1. Ba3N2NiO in P4/mmm: r2SCAN meta-GGA rms displacement along one axis at 0 K (Ba) 0.039 Å, rms displacement along one axis at 0 K (Ni) 0.045 Å, rms displacement along one axis at 0 K (O) 0.076 Å, rms displacement along one axis at 0 K (N) 0.067 Å